Crystal & Symmetry & Case & Functional & Remark & Result & experiment \\
\hline
Y$_{2}$SnGeO$_{7}$ & Cm, #8 & - & r²SCANh & - & calculated smallest direct gap 5.113 eV & - \\
Cu$_{2}$CdSnTe$_{4}$ & P1, #1 & - & hybrid DFT (HSE06) & - & calculated band gap 0.00 eV & - \\
PuAl3 & Pm-3m & - & DFT (r2SCAN) & - & volume 19.1 Å³/atom & - \\
Sc2Ru4GaSn & P4/mmm & - & PET-MAD-S 1.6 (machine-learned potential) & without LO-TO splitting & highest zone-center phonon frequency 275 cm-1 & - \\
Sr2Zr3O8 & C2/m & - & GW (G0W0 from PBEsol) & - & calculated smallest direct gap 6.092 eV & - \\
BaTiH$_{4}$ & R$\bar{3}$m, #166 & - & DFT (r2SCAN) & - & bulk modulus 59 GPa & - \\
Y$_{3}$Ga$_{2}$PbGe & Cm, #8 & - & PET-OMAD-S (machine-learned potential) & without LO-TO splitting & highest zone-center phonon frequency 262 cm-1 & - \\
ZrTi3Co2Ni2Ge4 & Pm & - & DFT (r2SCAN) & - & shortest distance from Ge to its first shell of neighbours 2.338 Å; longest distance from Ge to its first shell of neighbours 2.757 Å & - \\
Zn$_{4}$S$_{2}$SeTe & P3m1, #156 & +2% [0001] uniaxial strain & SevenNet-0+D3(BJ) (machine-learned potential) & - & volume 22.6 Å³/atom & - \\
LaPb$_{2}$ & Cmmm, #65 & - & DFT (r2SCAN) & doubtful: it includes the strain energy of another functional's geometry & formation energy -0.66 eV/atom & LaPb2 (phase not stated): formation enthalpy = -180.8 kJ/mol (direct isoperibol calorimetry) \\
ZrPdGe & Pnma, #62 & - & PBEsol+DMFT & - & largest lasting moment of a d shell in the paramagnet 0.017 μB; largest instantaneous moment of a d shell 0.784 μB; mass enhancement of the quasiparticles 1.009 & - \\
NbNi$_{2}$Rh$_{3}$Al$_{2}$ & P3m1, #156 & - & DFT (r2SCAN) & - & calculated band gap 0.00 eV & - \\